DFT results

Task: estimate the r²SCAN ΔSCF on r²SCAN+rVV10 geometries result for a surface Cu atom (bonded to 9 Cu, and to Ru of the adsorbate; level with the adsorbate-free surface's top heavy atom) beside the adsorbed product of the step RuO4 → RuO3* + O* on bare Cu(111) (coverage 1.14 per nm²) (remark: its lab check passed, but had no case like this; the product may have lower forms).
Answer: E$_B$(Cu 2p3/2) (E$_F$ = 0, calibrated to one experimental line) 932.69 eV, ΔBE(Cu 2p3/2) vs. the substrate peak -0.11 eV, Cu 2p3/2 initial-state shift vs. the substrate line -0.10 eV and final-state (screening) contribution to the Cu 2p3/2 binding energy shift from the substrate line -0.01 eV